Simulation summary

Within TASK, the (11-20) surface plane of rhombohedral BiSn<sub>2</sub>Zn (space group No. 160) (6.5 Å thick) (remark: doubtful) is found to have a density of states within about 0.2 eV of the Fermi energy of 0.278 states/eV per atom.
The (100) surface of Cd3Zn2SeTe4 (space group I-4m2) (8.8 Å film) was studied in BEEF-vdW (remark: doubtful: it includes the strain energy of another functional's geometry), where its surface energy σ equals 0.23 J m⁻².
The (100) surface of Au2AgIn (space group I-4m2) (8.2 Å film) was studied in DFT-HSE06 (remark: doubtful: it includes the strain energy of another functional's geometry), where its surface energy σ equals 0.91 J m⁻².
Within DFT-PBEsol, Ir3Ni (space group P4/mmm) is found to have a density of states within about 0.4 eV of the Fermi energy of 1.151 states/eV per atom.
Within r²SCAN+SOC, the (100) surface plane of wurtzite-derived Mg<sub>2</sub>SbN<sub>3</sub> (space group No. 36) (15.4 Å thick) (remark: doubtful: it includes the strain energy of another functional's geometry) is found to have a surface energy σ of 1.41 J m⁻².
Neutral antisite Zn on the S sublattice in monoclinic H<sub>2</sub>ZnSO<sub>5</sub> (space group No. 15) (36-atom supercell, elemental reference states) was studied in DFT-PBEsol, where its E<sub>f</sub> equals 9.58 eV.
A sheet of InGa3Se4 (space group Cm) (2 layers) was studied in HSE06+D3 (remark: doubtful), where its ionisation energy equals 6.14 eV.
The (100) surface plane of orthorhombic RhCr (space group No. 65) (11.4 Å thick) was studied in vdW-DF-C09 (remark: doubtful: it includes the strain energy of another functional's geometry), where its surface energy σ equals 3.47 J m⁻².
triclinic Al<sub>2</sub>Ag<sub>2</sub>S<sub>2</sub>TeSe (space group No. 1) was studied in DFT-HSE06, where its shear modulus (VRH average) equals 19.93 GPa, its E<sub>Hill</sub> equals 53.41 GPa, its enthalpy of mixing ΔH<sub>mix</sub> from the Cc end members AgAlSTe and AgAlSSe equals 4.214 meV atom⁻¹, its Hill-averaged Poisson ratio equals 0.340, its longitudinal sound speed in the polycrystalline material equals 4.222 km s⁻¹ and its transverse wave speed c<sub>T</sub> in a polycrystalline solid equals 2.079 km s⁻¹.
The (110) surface plane of monoclinic Pd<sub>3</sub>PtP (space group No. 12) (10.6 Å thick) was studied in DFT-HSE06, where its calculated energy band gap equals 0.00 eV.
Within DFT-r2SCAN, a neutral missing La atom in tetragonal PtCu<sub>3</sub>La<sub>2</sub>Ge<sub>4</sub> (space group No. 115) (30-atom supercell, elemental reference states) is found to have an E<sub>f</sub> of 4.83 eV.
Within DFT-HSE06, the (100) surface plane of tetragonal NiHf<sub>2</sub>Si<sub>2</sub> (space group No. 127) (6.1 Å thick) is found to have an ionisation energy of 3.96 eV.
Within DFT-HSE06, a neutral missing S atom (site 2 of 3) in monoclinic ordered ZnS<sub>0.5</sub>Se<sub>0.5</sub> (space group No. 6) (24-atom supercell, elemental reference states) (remark: doubtful: it includes the strain energy of another functional's geometry) is found to have an E<sub>f</sub> of 3.94 eV.
Within HSE12, Ta on the Sc site in tetragonal In<sub>5</sub>PdSc (space group No. 123) (1 of 4 replaced) is found to have a density of states within about 0.4 eV of the Fermi energy of 0.321 states/eV per atom.
Neutral antisite Ti on the Ta sublattice (next to 5 Si, 4 Ta and 6 Ti) in orthorhombic Ta<sub>5</sub>Ti<sub>5</sub>Si<sub>6</sub> (space group No. 38) (32-atom supercell, elemental reference states) was studied in vdW-DF3-opt1 (remark: doubtful: it includes the strain energy of another functional's geometry), where its E<sub>f</sub> equals -0.32 eV.
rhombohedral RuFeBa<sub>3</sub>O<sub>8</sub> (space group No. 160) was studied in DFT-r2SCAN, where its V/N equals 16.1 Å3/atom.
Br on the I site in monoclinic AlICl<sub>6</sub> (space group No. 4) (1 of 6 replaced) was studied in DFT-r2SCAN (remark: doubtful: it includes the strain energy of another functional's geometry), where its substitution energy equals 1.18 eV.
The (10-10) surface plane of hexagonal NbTiSi (space group No. 189) (5.9 Å thick) was studied in DFT-r2SCAN, where its average nearest-neighbour interatomic distance equals 2.562 angstrom, its extent of the slab's atomic coordinates along the surface normal equals 4.342 angstrom and its shortest interatomic distance equals 2.482 angstrom.
hexagonal VNbLi<sub>2</sub>Se<sub>4</sub> (space group No. 187) was studied in HSEsol, where its calculated max. energy gap near E<sub>F</sub> equals 0.521 eV and its calculated energy gap between occupied and unoccupied states equals 0.521 eV.
The (11-20) surface plane of rhombohedral PtRh<sub>2</sub>Ir (space group No. 166) (8.1 Å thick) was studied in HSE12s, where its calculated energy band gap equals 0.00 eV.
monoclinic NiSr<sub>2</sub>Ge<sub>2</sub> (space group No. 12) was studied in r²SCAN+SOC, where its density of states within about 0.2 eV of the Fermi energy equals 0.621 states/eV per atom.
The (10-10) surface plane of trigonal Cu<sub>2</sub>YLiP<sub>2</sub> (space group No. 164) (13.6 Å thick) was studied in optB88-vdW, where its work function Φ equals 4.48 eV.
Within DFT-HSE06, the (11-20) surface plane of rhombohedral PtIr<sub>3</sub> (space group No. 166) (6.8 Å thick) is found to have a density of states within about 0.2 eV of the Fermi energy of 0.821 states/eV per atom.
Within DFT-r2SCAN, monoclinic PtV<sub>2</sub>Mn<sub>3</sub>C<sub>2</sub> (space group No. 8) (remark: doubtful) is found to have a V–neighbour distance averaged over the 2 closest atoms of 2.162 angstrom and a Mn–neighbour distance averaged over the 2 closest atoms of 2.049 angstrom.